Simulation summary

Within r2SCAN, LuRu₂P₂ (I4/mmm, no. 139) is found to have a density of 9.64 g/cm³, an energy above competing phases of -11 meV/atom, a cohesive energy of 5.82 eV/atom and a states at Fermi level of 0.35 per eV per atom.
LiLuMgN₂ (P2/m, no. 10) was studied in DD-r²SCANH with spin-orbit coupling, where its excess of the least direct gap over the band gap by DD-r2SCANH equals 0.21 eV.
Within r2SCAN, Re₂AlSi (P4mm, no. 99) is found to have a density of 12.99 g/cm³, a cohesive energy of 6.12 eV/atom and a states at Fermi level of 0.339 per eV per atom.
Within r2SCAN, Hg2GeSe2S2 (P21) is found to have a density of 6.44 g/cm³, an energy above competing phases of 27 meV/atom and a cohesive energy of 2.55 eV/atom.
Within r²SCAN, from the optical spectrum, Sr₂TiNbO₅S (P4mm, no. 99) is found to have a plasma energy of the free electrons of 2.94 eV.
Within r²SCAN+rVV10, NaTl₃Se₄ (Cccm, no. 66) is found to have a volume of 26.9 Å³/atom.
Within HSE06, BaBe₂N₂ (I4/mcm, no. 140) is found to have a calculated band gap of 2.32 eV.
Within r²SCAN+rVV10, sulvanite-type copper tantalum telluride is found to have a hole mass in the heaviest direction of 0.56 mₑ, a holes' distance to the next band at their edge of 0.00 eV, an electrons' least distance to the next band, among the states near their edge of 0.37 eV, a holes' least distance to the next band, among the states near their edge of 0.00 eV and a complexity factor of the electrons of 3.6.